Simulation summary

RPBE//rev-vdW-DF2 gives the reaction Rh(hfac)* → Rh(CF3C(O)CC(CF3)O)* + H* on Rh(100) (hfac: hexafluoroacetylacetonate) (remark: a bond is so stretched that an adsorbate may be little more than its pieces; the barrier may be far too high, as the path may not begin at the reactant's lowest pose) an activation energy (E_a) relative to the adsorbed reactant state of 0.75 eV.
optB88-vdW//rev-vdW-DF2 predicts that the reaction MoOCl3* → MoCl3* + O* on Mo(110) precovered with 10.7 NH per nm² (1.12 nm² cell) (remark: the same calculation in rev-vdW-DF2 missed its lab check on clean surfaces' barriers; the layer rearranges into a higher form than its reference, and a lower one may exist; it may split as it lands; further bonds break past the saddle) has an activation energy (E_a) relative to the adsorbed reactant state of 1.19 eV.
optB88-vdW//rev-vdW-DF2 gives the reaction CH3OH* → CH3* + OH* on Ru(10-15) precovered with 5.9 C2H5 per nm² (1.35 nm² cell) (remark: the same calculation in rev-vdW-DF2 missed its lab check on clean surfaces' barriers; the layer has a lower arrangement that the search missed; the search may have missed a lower arrangement of the layer) an activation energy (E_a) relative to the adsorbed reactant state of 1.58 eV and a TS energy vs. gas-phase reactant of 1.08 eV.
r2SCAN+rVV10//rev-vdW-DF2 gives cyclo[C(CH3)CH2CH2CH2CH]* → cyclo[C(CH3)CH2CH2CHCH]* + H* on the Si-terminated ZrSi2(021) surface (axes c < a < b) (remark: the same calculation in rev-vdW-DF2 missed its lab check) an activation energy (E_a) relative to the adsorbed reactant state of 1.06 eV and a TS energy vs. gas-phase reactant of -0.17 eV.